Calculated properties

SnTiBa2O6 (Amm2) by r²SCAN → formation energy -2.94 eV/atom
Mn4Fe10AlB4 (P-4m2) by r²SCAN → formation energy -0.20 eV/atom
WTiB3 (Cmcm) by r²SCAN → formation energy -0.82 eV/atom
Al9Pt3Ho2 (Cmcm) by r²SCAN → formation energy -0.91 eV/atom
Cd9O2S7 (P-4m2) by r²SCAN+rVV10 → formation energy -0.87 eV/atom
Ga4Ti8N (P6_3/mmc) by r²SCAN → formation energy -0.53 eV/atom
BeKAs (P6_3/mmc) by r²SCAN → formation energy -0.54 eV/atom
Ta2NaC2F (P4/nmm) by r²SCAN → formation energy -1.31 eV/atom
YB3 (Amm2) by r²SCAN → formation energy -0.59 eV/atom
Ni2YSi2 (P4/nmm) by r²SCAN → formation energy -0.87 eV/atom
Ni3W2P (P6_3/mmc) by r²SCAN → formation energy -0.24 eV/atom
Fe6P2H (Fm-3m) by r²SCAN → formation energy -0.10 eV/atom